crystal & space group & method & permittivity at 633 nm (ε1) & permittivity at 633 nm (ε2) \\
\hline
Ba2In5Ge3 & P-4m2 & r²SCAN & -2.2 & 23 \\
PdTe4 & Pmna & r²SCAN+rVV10 & -10 & 30 \\
S1 Si3 Te3 Y8 & R$\bar{3}$m, no. 166 & r²SCAN+rVV10 & 4.5 & 13 \\
Ga1 Pd1 Rh1 & I4mm, no. 107 & r²SCAN & -10 & 20 \\